DFT results

According to r2SCAN meta-GGA, ε-cobalt monosilicide has an absorption of a small sphere in water (400 to 700 nm) of 11 μm²/μm³ and an absorption of a small sphere in water (700 to 1350 nm) of 5.2 μm²/μm³.
According to r2SCAN meta-GGA, Ni2Al (space group C2/m) has an absorption of a small sphere in water (400 to 700 nm) of 22 μm²/μm³ and an absorption of a small sphere in water (700 to 1350 nm) of 4.4 μm²/μm³.
According to r2SCAN meta-GGA, Al3LaZn (space group I4mm) has an absorption of a small sphere in water (400 to 700 nm) of 11 μm²/μm³ and an absorption of a small sphere in water (700 to 1350 nm) of 4.2 μm²/μm³.
According to r2SCAN meta-GGA, ScIr2Ga (space group P4/mmm) has an absorption of a small sphere in water (400 to 700 nm) of 13 μm²/μm³ and an absorption of a small sphere in water (700 to 1350 nm) of 5.0 μm²/μm³.
According to r2SCAN meta-GGA, AuIn2Mg4 (space group I4/mmm) has an absorption of a small sphere in water (400 to 700 nm) of 9.9 μm²/μm³ and an absorption of a small sphere in water (700 to 1350 nm) of 2.2 μm²/μm³.
According to r2SCAN meta-GGA, AlCNbZr (space group P6_3mc) has an absorption of a small sphere in water (400 to 700 nm) of 13 μm²/μm³ and an absorption of a small sphere in water (700 to 1350 nm) of 5.4 μm²/μm³.
At the r2SCAN meta-GGA level, LiCaPt2Si2 (space group P-3m1) shows an absorption of a small sphere in water (400 to 700 nm) of 32 μm²/μm³ and an absorption of a small sphere in water (700 to 1350 nm) of 3.5 μm²/μm³.
At the r2SCAN meta-GGA level, AgGaIn2Sn (space group P4/nmm) shows an absorption of a small sphere in water (400 to 700 nm) of 5.2 μm²/μm³ and an absorption of a small sphere in water (700 to 1350 nm) of 1.3 μm²/μm³.
According to r2SCAN meta-GGA, AlSrY (space group Cmcm) has an absorption of a small sphere in water (400 to 700 nm) of 31 μm²/μm³ and an absorption of a small sphere in water (700 to 1350 nm) of 7.9 μm²/μm³.
According to r2SCAN meta-GGA, SrCaIr2Si2 (space group P4mm) has an absorption of a small sphere in water (400 to 700 nm) of 22 μm²/μm³ and an absorption of a small sphere in water (700 to 1350 nm) of 8.1 μm²/μm³.
According to r2SCAN meta-GGA, η2-AlCu has an absorption of a small sphere in water (400 to 700 nm) of 11 μm²/μm³ and an absorption of a small sphere in water (700 to 1350 nm) of 6.3 μm²/μm³.
At the r2SCAN meta-GGA level, C2InSSc4 (space group P-6m2) shows an absorption of a small sphere in water (400 to 700 nm) of 17 μm²/μm³ and an absorption of a small sphere in water (700 to 1350 nm) of 6.4 μm²/μm³.
According to r2SCAN meta-GGA, BiPd2Pt5 (space group Pbam) has an absorption of a small sphere in water (400 to 700 nm) of 14 μm²/μm³ and an absorption of a small sphere in water (700 to 1350 nm) of 3.3 μm²/μm³.
According to r2SCAN meta-GGA, Al3CNb3 (space group Fd-3m) has an absorption of a small sphere in water (400 to 700 nm) of 11 μm²/μm³ and an absorption of a small sphere in water (700 to 1350 nm) of 4.2 μm²/μm³.
According to r2SCAN meta-GGA, Sc4RuGa3 (space group Pmm2) has an absorption of a small sphere in water (400 to 700 nm) of 17 μm²/μm³ and an absorption of a small sphere in water (700 to 1350 nm) of 5.2 μm²/μm³.
At the r2SCAN meta-GGA level, ordered CaIn0.5Ga0.5 (space group Fm-3m) shows an absorption of a small sphere in water (400 to 700 nm) of 25 μm²/μm³ and an absorption of a small sphere in water (700 to 1350 nm) of 5.6 μm²/μm³.
According to r2SCAN+rVV10, BiSb (space group P2/m) has an absorption of a small sphere in water (400 to 700 nm) of 7.4 μm²/μm³ and an absorption of a small sphere in water (700 to 1350 nm) of 2.4 μm²/μm³.
According to r2SCAN meta-GGA, Sr2Mg3AlSn4 (space group P-4m2) has an absorption of a small sphere in water (400 to 700 nm) of 10 μm²/μm³ and an absorption of a small sphere in water (700 to 1350 nm) of 7.0 μm²/μm³.
According to r2SCAN meta-GGA, Al2BRu2Y (space group P4/mmm) has an absorption of a small sphere in water (400 to 700 nm) of 16 μm²/μm³ and an absorption of a small sphere in water (700 to 1350 nm) of 8.7 μm²/μm³.
According to r2SCAN meta-GGA, Rh2TaZn (space group Fm-3m) has an absorption of a small sphere in water (400 to 700 nm) of 7.9 μm²/μm³ and an absorption of a small sphere in water (700 to 1350 nm) of 5.8 μm²/μm³.
At the r2SCAN meta-GGA level, Pd21Si6Y2 (space group Fm-3m) shows an absorption of a small sphere in water (400 to 700 nm) of 18 μm²/μm³ and an absorption of a small sphere in water (700 to 1350 nm) of 4.5 μm²/μm³.
According to r2SCAN meta-GGA, AlN8Ta7 (space group Fm-3m) has an absorption of a small sphere in water (400 to 700 nm) of 16 μm²/μm³ and an absorption of a small sphere in water (700 to 1350 nm) of 1.6 μm²/μm³.
At the r2SCAN meta-GGA level, PRu2Ta (space group Pnma) shows an absorption of a small sphere in water (400 to 700 nm) of 6.4 μm²/μm³ and an absorption of a small sphere in water (700 to 1350 nm) of 2.0 μm²/μm³.
According to r2SCAN meta-GGA, V6RuRh (space group Cmmm) has an absorption of a small sphere in water (400 to 700 nm) of 9.2 μm²/μm³ and an absorption of a small sphere in water (700 to 1350 nm) of 2.7 μm²/μm³.